First-principles data

r2SCAN meta-GGA gives a neutral C interstitial in Al2Mo5Ru [P-4m2] (relative to the pure elements, supercell of 32 atoms) (remark: doubtful: a label or description may not fit the structure that was computed) a defect formation enthalpy ΔH_f of 2.74 eV.

HSE06 hybrid DFT gives the (100) surface of GdTe2 [P4/nmm] (4.4 Å thin film) (remark: doubtful: it includes the strain energy of another functional's geometry) a γ_surf of 0.38 J m-2.

BLYP predicts that a S-on-N substitution in C4MoNTi4 [R-3m] (substitution level 1/4) (remark: doubtful: it includes the strain energy of another functional's geometry) has a ΔE_sub of 2.30 eV.

r2SCAN meta-GGA gives the (100) surface of Ru2SnU2 [P4/mbm] (3.7 Å thin film) a work function Φ of 3.06 eV.

GGA-PBEsol predicts that a Ru-on-Fe substitution (next to 7 Al and 3 Fe) in Al7Fe5La [C2] (substitution level 1/10) has a length of lattice vector a of 10.05 Å, a unit-cell parameter b of 8.697 Å, a c-axis lattice parameter of 5.012 Å, an avg. dopant–NN distance (10 neighbors) of 2.597 Å and a lattice volume change on a per-atom basis of 1.263 %.

r2SCAN+SOC predicts that Sn7Ti10 [P-31m] has a DOS within ~0.4 eV of E_F of 0.817 states/eV per atom.

r2SCAN meta-GGA predicts that the (010) surface of AgCu3Ru2 [Amm2] (7.5 Å thin film) has a γ_surf of 1.56 J m-2.

GGA-PBEsol predicts that the (111) surface of Ra2Sn [Fm-3m] (19.6 Å thin film) has a DOS within ~0.2 eV of E_F of 0.446 states/eV per atom.

HSE06 hybrid DFT predicts that Ga3AlP2Sb2 [Pmm2] has a formation energy of -0.34 eV/atom.

r2SCAN+rVV10 predicts that a neutral Ni vacancy (next to 12 Ni) in CoNi3 [P-6m2] (36-atom cell) has a DOS within ~0.4 eV of E_F of 1.141 states/eV per atom, an electron spin polarization in an energy window around E_F of -73.07 %, a total magnetic moment per cell of 34.79 μB and a largest local magnetic moment (spin contribution) of 1.970 μB.

r2SCAN meta-GGA gives a neutral Ba vacancy (next to 3 Ir and 3 Zn) in Ba4CuIrZn2 [P-6m2] (32-atom supercell) a DOS within ~0.4 eV of E_F of 0.673 states/eV per atom.

GGA-PBEsol gives the (11-20) surface of GeMoO2 [R-3m] (5.6 Å thin film) a DOS within ~0.2 eV of E_F of 0.279 states/eV per atom.